Computed values

compound; space group; method; Hill-averaged shear modulus G_H [GPa]; VRH Young's modulus [GPa]; Poisson's ratio (Voigt–Reuss–Hill average); v_L (polycrystal) [km/s]; transverse elastic wave velocity in the polycrystal [km/s]; elastic-constant Debye temperature T_D [K]
monoclinic CuBi3O6; P2/m; MACE-MPA-0 (machine-learned potential); 27.66; 74.59; 0.349; 3.719; 1.793; 242.3